{"formula": "YCu2O4", "sg": "C2/c", "xc": "r2SCAN meta-GGA", "formation energy [eV per atom]": -1.9}